Calculated properties

According to r2SCAN+rVV10, Ga3AlP3As [Cm] (-3% uniaxial strain along [010]) has a harmonic mean of the directional hole effective masses of 0.229 mₑ.
According to GGA-PBEsol, tetragonal lanthanum yttrium aluminum oxide (LaYAl2O6) [I-42m, no. 121] (under uniaxial strain of -2.4% in the [100] direction) has a harmonic mean of the directional hole effective masses of 0.957 mₑ, a strain energy of 6.148 meV/atom and a uniaxial stress σ (positive in tension) of -7.882 GPa.